formula, space group, case, measured, method, remark, result
Ni2InVO6, R3, -, -, r²SCAN, -, largest atomic spin magnetic moment 1.610 Bohr magnetons
Ti7CN6, R-3m, -1.2% uniaxial strain along [0001], -, GGA-PBE, -, "DOS near E_F (about ±0.4 eV) 0.399 states/eV per atom; energy relative to the unstrained structure 1.833 meV/atom; σ (uniaxial, tension positive) -4.966 GPa"
TaWS2Se2, P3m1, -, -, vdW-DF2, doubtful: it includes the strain energy of another functional's geometry, E_form -0.68 eV per atom
wurtzite AlN, -, -, "band gap = 6.2 eV (wurtzite, 300 K, direct)", GGA-PBEsol, -, computed minimum direct band gap 4.112 eV
ZrSnS4, P-3m1, -, -, PBE+D3(BJ), -, computed E_gap 0.76 eV
GaBP₂, Ima2, -, -, PET-MAD-S 1.6 (machine-learned potential), -, E_form -0.26 eV per atom
Mg₂TiSiO₆, R3, ε_biax = -1.6% in the (10-10) plane, -, r²SCAN, -, energy relative to the unstrained structure 6.043 meV/atom; average of the two in-plane principal stresses (tension taken as positive) -6.119 GPa
MgZn₅S₆, Cm, at a pressure of 2 GPa, -, GGA-PBE, -, average electron effective mass 0.19 m0
GeSi₁₁, Pmm2, -, -, PET-OMAD-S (machine-learned potential), -, E_form 0.00 eV per atom
RbCuVN₂, P-4m2, -, -, r²SCAN, -, computed E_gap 0.00 eV
In3GaO6, R3, -, -, GGA-PBEsol, -, E_form -1.72 eV per atom
Si₂CGe, R3m, -, -, GGA-PBEsol, -, DOS near E_F (about ±0.2 eV) 0.117 states/eV per atom
CaPbTi₂O₆, P4/mmm, -, -, GGA-PBE, -, volume 12.1 Å3/atom
Fe4Co2PtNi, C2/m, -, -, MACE-MPA-0 (machine-learned potential), -, volume 12.2 Å3/atom
TiMo₄Cr₃N₈, P3m1, at a pressure of 6 GPa, -, r²SCAN, -, relative volume change -1.630 %
Cu2PF, R-3m, -, -, GGA-PBE, -, DOS near E_F (about ±0.2 eV) 0.325 states/eV per atom; average band velocity magnitude at E_F 5.754 10⁵ m/s
Bi₂SiWO₈, Pm, -, -, rev-vdW-DF2, -, crystallographic density D_x 6.891 g/cm^3; mean nearest-neighbour (NN) spacing 1.803 Å; lattice constant a 4.914 Å; unit-cell parameter b 7.197 Å; cell length c 5.210 Å; conventional-cell β 97.61 deg
B33 HfPt, -, -, -, PET-OMAD-S (machine-learned potential), without LO-TO splitting, top zone-centre optical mode 155 cm-1
Mg2ZnSTe2, P3m1, -, -, GGA-PBE, -, crystallographic density D_x 3.801 g/cm^3; mean nearest-neighbour (NN) spacing 2.603 Å; lattice constant a 4.335 Å; cell length c 10.77 Å; average distance from the Mg site to its 4 nearest neighbors 2.715 Å
Rh₂₁Pd₆Ni, P4mm, -, -, GGA-PBE, -, lattice constant a 3.845 Å; cell length c 26.93 Å
AuCu₉Ga₂, P3m1, -, -, GGA-PBEsol, -, DOS near E_F (about ±0.4 eV) 0.309 states/eV per atom
Al₃PAsSb, P3m1, -, -, LDA, -, bulk modulus B 70 GPa
MoSe₂, -, "sheet, biaxially strained in plane by +2%", -, LAK, -, energy relative to the unstrained structure 10.37 meV/atom; mean in-plane stress (σ_xx + σ_yy)/2 (negative in compression) 2.558 N/m
cubic ZnS, -, ε_biax = -1.5% in the (110) plane, -, GGA-PBEsol, -, energy relative to the unstrained structure 4.317 meV/atom; average of the two in-plane principal stresses (tension taken as positive) -2.239 GPa